{"formula": "oxygen vacancy with 2 incorporated hydrogen atoms near the interface of amorphous Al2O3 on amorphous InGaZn4O7", "case": "distance from interface 2 into the amorphous InGaZn4O7: 0.2 Å", "xc": "HSE", "remark": "one site in one model; includes a wider rearrangement of the stack; not checked against measurements", "binding energy (positive if bound) relative to 2 separate atoms of interstitial H 6.9 Å into the amorphous InGaZn4O7 (Fermi level at the CBM of amorphous InGaZn4O7) [eV]": -0.13}